{"formula": "interstitial Co in amorphous Y₂Si₂O₇", "case": "net charge 0, mean of per-cell minimum-energy sites", "xc": "r2SCAN", "remark": "this method missed its lab check; a learned potential made the glass", "d_min(Co–X), X = any neighbouring atom [Å]": 1.88}
{"formula": "interstitial Co in amorphous MgSiO₃", "case": "net charge 0, mean of per-cell minimum-energy sites", "xc": "r2SCAN", "remark": "this method missed its lab check; a learned potential made the glass", "d_min(Co–X), X = any neighbouring atom [Å]": 1.92}